{"formula": "P-doped silica glass (PSG, atomic P/Si = 1/8, Si32P4O74 supercell)", "case": "reaction P-O + H2S → P-SH + H-O of one molecule with one P-O bond, at one 1.55 Å bond picked as typical, with the attacked P bonded to 4 O, and the leaving O to 1 P and 1 Si at an angle of 152° to the bond", "xc": "r²SCAN on r²SCAN+rVV10 geometries", "remark": "not checked against measurements; the glass is a bond-switching model", "energy of the molecule beside the bond before it reacts (relative to the free gas and the empty glass) [eV]": 0.34}
{"formula": "a-GeSe", "case": "reaction Ge-Se + HCl → Ge-Cl + H-Se of one molecule with one Ge-Se bond, at one 2.43 Å bond picked as typical, with the attacked Ge bonded to 2 Se and 1 Ge, and the leaving Se to 2 Ge at an angle of 104° to the bond", "xc": "r²SCAN+rVV10", "remark": "not checked against measurements; a learned potential made the glass", "energy of the molecule beside the bond before it reacts (relative to the free gas and the empty glass) [eV]": 0.28}
{"formula": "a-GeO2", "case": "reaction Ge-O + CH3OH → Ge-OCH3 + H-O of one molecule with one Ge-O bond, at one 1.77 Å bond picked for a low product, with the attacked Ge bonded to 4 O, and the leaving O to 2 Ge at an angle of 111° to the bond", "xc": "r²SCAN+rVV10", "remark": "not checked against measurements; a learned potential made the glass; other bonds change too", "energy of the molecule beside the bond before it reacts (relative to the free gas and the empty glass) [eV]": -1.05}
{"formula": "amorphous HfSiO4", "case": "reaction Si-O + H2S → Si-SH + H-O of one molecule with one Si-O bond, at one 1.66 Å bond picked as typical, with the attacked Si bonded to 4 O, and the leaving O to 1 Si and 2 Hf at angles of 100° and 101° to the bond", "xc": "rev-vdW-DF2 on r²SCAN+rVV10 geometries", "remark": "not checked against measurements; a learned potential made the glass; the search is unsure in glasses with a metal", "energy of the molecule beside the bond before it reacts (relative to the free gas and the empty glass) [eV]": 0.14}
{"formula": "amorphous GeS2", "case": "reaction Ge-S + H2 → Ge-H + H-S of one molecule with one Ge-S bond, at one 2.22 Å bond picked as typical, with the attacked Ge bonded to 4 S, and the leaving S to 2 Ge at an angle of 106° to the bond", "xc": "PBE0-D3(BJ) on r²SCAN+rVV10 geometries", "remark": "not checked against measurements; a learned potential made the glass", "energy of the molecule beside the bond before it reacts (relative to the free gas and the empty glass) [eV]": -0.13}
{"formula": "a-WO3", "case": "reaction W-O + H2S → W-SH + H-O of one molecule with one W-O bond, at one 1.93 Å bond picked as typical, with the attacked W bonded to 6 O, and the leaving O to 2 W at an angle of 109° to the bond", "xc": "r²SCAN on r²SCAN+rVV10 geometries", "remark": "not checked against measurements; a learned potential made the glass; its cells are open ones, with large voids; the search is unsure in glasses with a metal", "energy of the molecule beside the bond before it reacts (relative to the free gas and the empty glass) [eV]": -0.25}
{"formula": "a-InGaZnO4", "case": "reaction Ga-O + NH3 → Ga-NH2 + H-O of one molecule with one Ga-O bond, at one 1.84 Å bond picked as typical, with the attacked Ga bonded to 4 O, and the leaving O to 2 Ga and 1 Zn at angles of 111° and 113° to the bond", "xc": "r²SCAN on r²SCAN+rVV10 geometries", "remark": "not checked against measurements; a learned potential made the glass; other bonds change too; the search is unsure in glasses with a metal", "energy of the molecule beside the bond before it reacts (relative to the free gas and the empty glass) [eV]": 1.38}
{"formula": "organosilicate glass (SiCOH) with one methyl group to each Si (modelled as Si22C22O33H66)", "case": "reaction Si-O + CH3OH → Si-OCH3 + H-O of one molecule with one Si-O bond, at one 1.63 Å bond picked for a low transition state, with the attacked Si bonded to 3 O and 1 C, and the leaving O to 2 Si at an angle of 132° to the bond", "xc": "PBE0-D3(BJ) on r²SCAN+rVV10 geometries", "remark": "not checked against measurements; the glass is a bond-switching model", "energy of the molecule beside the bond before it reacts (relative to the free gas and the empty glass) [eV]": -0.49}
{"formula": "amorphous SiO_x (x = 1.75) in a supercell of composition Si40O70", "case": "reaction Si-O + HCl → Si-Cl + H-O of one molecule with one Si-O bond, at one 1.64 Å bond picked for a low product, with the attacked Si bonded to 3 O and 1 Si, and the leaving O to 2 Si at an angle of 139° to the bond", "xc": "PBE0-D3(BJ) on r²SCAN+rVV10 geometries", "remark": "not checked against measurements; the glass is a bond-switching model", "energy of the molecule beside the bond before it reacts (relative to the free gas and the empty glass) [eV]": 0.68}
{"formula": "a-ZnSnO3", "case": "reaction Sn-O + H2O → Sn-OH + H-O of one molecule with one Sn-O bond, at one 2.02 Å bond picked for a low transition state, with the attacked Sn bonded to 5 O, and the leaving O to 1 Zn and 2 Sn at angles of 117° and 141° to the bond", "xc": "r²SCAN+rVV10", "remark": "not checked against measurements; a learned potential made the glass; other bonds change too; the search is unsure in glasses with a metal; the energy may include a settling of the glass", "energy of the molecule beside the bond before it reacts (relative to the free gas and the empty glass) [eV]": -0.15}
{"formula": "a-Zn2SiO4", "case": "reaction Si-O + NH3 → Si-NH2 + H-O of one molecule with one Si-O bond, at one 1.65 Å bond picked for a low product, with the attacked Si bonded to 4 O, and the leaving O to 1 Si and 2 Zn at angles of 119° and 123° to the bond", "xc": "PBE0-D3(BJ) on r²SCAN+rVV10 geometries", "remark": "not checked against measurements; a learned potential made the glass; other bonds change too; the search is unsure in glasses with a metal", "energy of the molecule beside the bond before it reacts (relative to the free gas and the empty glass) [eV]": 1.31}
{"formula": "a-Si4O5N2", "case": "reaction Si-N + HCl → Si-Cl + H-N of one molecule with one Si-N bond, at one 1.84 Å bond picked for a low product, with the attacked Si bonded to 3 O and 1 N, and the leaving N to 3 Si at angles of 110° and 142° to the bond", "xc": "PBE0-D3(BJ) on r²SCAN+rVV10 geometries", "remark": "not checked against measurements; a learned potential made the glass", "energy of the molecule beside the bond before it reacts (relative to the free gas and the empty glass) [eV]": 1.55}
{"formula": "a-SiOCN (11 at.% H, Si40O40N18C10H14 supercell)", "case": "reaction Si-C + HCl → Si-Cl + H-C of one molecule with one Si-C bond, at one 2.02 Å bond picked as typical, with the attacked Si bonded to 2 O and 2 C, and the leaving C to 4 Si at angles of 100°, 110° and 122° to the bond", "xc": "rev-vdW-DF2 on r²SCAN+rVV10 geometries", "remark": "not checked against measurements; the glass is a bond-switching model", "energy of the molecule beside the bond before it reacts (relative to the free gas and the empty glass) [eV]": -0.34}
{"formula": "a-Al3O3N", "case": "reaction Al-N + H2 → Al-H + H-N of one molecule with one Al-N bond, at one 1.92 Å bond picked for a low transition state, with the attacked Al bonded to 1 O and 3 N, and the leaving N to 4 Al at angles of 101°, 106° and 133° to the bond", "xc": "r²SCAN+rVV10", "remark": "not checked against measurements; a learned potential made the glass; the search is unsure in glasses with a metal", "energy of the molecule beside the bond before it reacts (relative to the free gas and the empty glass) [eV]": 0.67}
{"formula": "organosilicate glass (SiCOH) with 25% of its bridges as Si-CH2-Si (Si32C16O48H32 model)", "case": "reaction Si-C + CH3OH → Si-OCH3 + H-C of one molecule with one Si-C bond, at one 1.86 Å bond picked for a low transition state, with the attacked Si bonded to 3 O and 1 C, and the leaving C to 2 H and 2 Si at angles of 110°, 110° and 112° to the bond", "xc": "rev-vdW-DF2 on r²SCAN+rVV10 geometries", "remark": "not checked against measurements; the glass is a bond-switching model", "energy of the molecule beside the bond before it reacts (relative to the free gas and the empty glass) [eV]": -0.39}
{"formula": "amorphous SiOₓ with x = 1.5 (modelled as Si44O66)", "case": "reaction Si-Si + HCl → Si-Cl + H-Si of one molecule with one Si-Si bond, at one 2.42 Å bond picked for a low product, with the attacked Si bonded to 2 O and 2 Si, and the leaving Si to 2 O and 2 Si at angles of 102°, 111° and 117° to the bond", "xc": "rev-vdW-DF2 on r²SCAN+rVV10 geometries", "remark": "not checked against measurements; the glass is a bond-switching model", "energy of the molecule beside the bond before it reacts (relative to the free gas and the empty glass) [eV]": -0.15}
{"formula": "Si42C10O64 model of amorphous silicon oxycarbide containing 9 at.% carbon and no hydrogen", "case": "reaction Si-O + CH3OH → Si-OCH3 + H-O of one molecule with one Si-O bond, at one 1.67 Å bond picked for a low transition state, with the attacked Si bonded to 4 O, and the leaving O to 2 Si at an angle of 158° to the bond", "xc": "r²SCAN on r²SCAN+rVV10 geometries", "remark": "not checked against measurements; the glass is a bond-switching model; other bonds change too", "energy of the molecule beside the bond before it reacts (relative to the free gas and the empty glass) [eV]": -0.81}
{"formula": "methyl-terminated OSG (SiCOH) with Me/Si ≈ 0.33 (Si30C10O55H30 cell)", "case": "reaction Si-CH3 + H2S → Si-SH + CH4 of one molecule with one Si-CH3 bond, at one 1.84 Å bond picked as typical, with the attacked Si bonded to 3 O and 1 C, and the leaving C to 3 H and 1 Si at angles of 110°, 111° and 111° to the bond", "xc": "rev-vdW-DF2 on r²SCAN+rVV10 geometries", "remark": "not checked against measurements; the glass is a bond-switching model", "energy of the molecule beside the bond before it reacts (relative to the free gas and the empty glass) [eV]": -0.34}
{"formula": "a-SiBCN (8 at.% H, Si28B24N54C8H10 supercell)", "case": "reaction Si-C + CH3OH → Si-OCH3 + H-C of one molecule with one Si-C bond, at one 1.9 Å bond picked as typical, with the attacked Si bonded to 2 N and 2 C, and the leaving C to 2 B and 2 Si at angles of 95°, 115° and 130° to the bond", "xc": "r²SCAN+rVV10", "remark": "not checked against measurements; the glass is a bond-switching model; other bonds change too; this glass's gap and easiest reactions may be those of defects", "energy of the molecule beside the bond before it reacts (relative to the free gas and the empty glass) [eV]": 0.65}